DFT results

* LiZrSe2 (P-3m1), -0.75% uniaxial strain along [0001]: TM density of states within about 0.2 eV of the Fermi energy 0.395 states/eV per atom, average Fermi velocity 5.293 10⁵ m/s, E_strained − E_unstrained 0.353 meV atom⁻¹, stress along the uniaxial loading direction (positive for tension) -0.645 GPa
* hexagonal Al3Ga2NiSc3 (P-62m, hexagonal): HSE density of states within about 0.2 eV of the Fermi energy 0.221 states/eV per atom
* Pt5Al3 (Cmmm): GGA-PBEsol density of states within about 0.2 eV of the Fermi energy 0.303 states/eV per atom, modulus of rigidity (Hill average) 83.55 GPa, VRH-averaged elastic modulus E 223.1 GPa, Poisson's ratio (Voigt–Reuss–Hill average) 0.335, polycrystalline longitudinal sound velocity 4.709 km/s, vt (polycrystal) 2.344 km/s
* cubic Hf2MnPd (Fm-3m, cubic): r²SCAN density of states within about 0.2 eV of the Fermi energy 0.861 states/eV per atom, average Fermi velocity 3.515 10⁵ m/s, modulus of rigidity (Hill average) 59.12 GPa, VRH-averaged elastic modulus E 158.9 GPa, C11 248.6 GPa, C12 130.6 GPa
* monoclinic PdPt3Te4 (C2/m, monoclinic): HSE density of states within about 0.2 eV of the Fermi energy 0.412 states/eV per atom
* tetragonal AgNiPtW (I-4m2, tetragonal), with the lattice vectors of WRhPtNi: r²SCAN+rVV10 density of states within about 0.2 eV of the Fermi energy 0.755 states/eV per atom, average Fermi velocity 2.881 10⁵ m/s, maximum local spin moment 0.000 μB
* BiTe (Fm-3m): r²SCAN density of states within about 0.2 eV of the Fermi energy 0.779 states/eV per atom, average Fermi velocity 12.13 10⁵ m/s
* orthorhombic Cu2Nb (Immm, orthorhombic): SCAN density of states within about 0.2 eV of the Fermi energy 0.445 states/eV per atom, average Fermi velocity 4.181 10⁵ m/s
* tetragonal S2V3 (I4/mmm, tetragonal): vdW-DF-cx density of states within about 0.2 eV of the Fermi energy 0.686 states/eV per atom
* cubic Al7Cu (Fm-3m, cubic), with the lattice vectors of AgAl7: PBEsol+SOC (remark: doubtful) density of states within about 0.2 eV of the Fermi energy 0.328 states/eV per atom
* TlInS (Cmcm), -1.6% biaxial strain in the (001) plane: MVS density of states within about 0.2 eV of the Fermi energy 0.154 states/eV per atom
* cubic GaGePt (F-43m, cubic): OFR2 density of states within about 0.2 eV of the Fermi energy 0.331 states/eV per atom, average Fermi velocity 9.180 10⁵ m/s
* Ti2SiN (P63/mmc): DFT-LDA density of states within about 0.2 eV of the Fermi energy 0.357 states/eV per atom
* tetragonal ordered Hf0.5Zr0.5RuBi (P-4m2, tetragonal), with the lattice vectors of HfZrRu2Sb2: WC density of states within about 0.2 eV of the Fermi energy 1.247 states/eV per atom
* CdI2-type Te2Ti: rVV10 density of states within about 0.2 eV of the Fermi energy 0.521 states/eV per atom, average Fermi velocity 3.703 10⁵ m/s
* Sc2ZrN3 (P-3m1): PBEsol+SOC density of states within about 0.2 eV of the Fermi energy 0.177 states/eV per atom